{"formula": "amorphous SiO2 with 4.1 OH per nm²", "case": "reaction (O)2GaMe* + H2O → (O)2Ga(OH)* + CH4 (co-reactant's ligand exchange; following O-H* + GaMe3 → O-GaMe2* + CH4 and then O-H* + O-GaMe2* → (O)2GaMe* + CH4; the grafted Ga is bonded to two O of the surface), 1.45 nm² cell", "xc": "RPBE//r2SCAN+rVV10", "remark": "r2SCAN+rVV10 missed its lab check on barriers; one patch of a glass that a learned potential made", "energy barrier relative to the adsorbed reactants [eV]": 1.70, "transition-state energy relative to the separated reactants [eV]": 0.98, "ΔE‡_rev (adsorbed products → TS) [eV]": 1.31}